[r2SCAN+rVV10] SnS2 (R-3m), Cr substituting for Sn (site 1 of 2), 1 in 12: net spin magnetisation per cell = 2 Bohr magnetons, maximum local spin moment = 2.856 Bohr magnetons